Computed values

Crystal, System, Functional, Remark, Effective screening length [Å]
a shorted capacitor of polar (Pca21) Hf0.5Zr0.5O2 (001) between Ti-ended TiN(111) electrodes, "8 cation planes thick, ordered alloy, rock-salt TiN strained to fit the film, abrupt single-domain model, polarization counted from cubic fluorite, with Al in place of the metal of the electrode's first plane at its top interface, at the bottom electrode", r2SCAN+rVV10, this method missed its lab check; includes any change in the interface's bonding, 0.056